BiIn3Pt12 [P4/mmm]
functional: r2SCAN
E_f: -0.34 eV/atom